Task: estimate the HSEsol result for a (001)-oriented monoclinic zirconia surface (space group P21/c) (film thickness 8.0 Å) (remark: doubtful: the cells may differ in a second way, such as a distortion that only some of them made, so their differences needn't come from the stated change).
Answer: conduction band minimum below the vacuum level 2.80 eV
Experimentally, ZrO2 (phase not stated) has an electron affinity of 2.5 eV.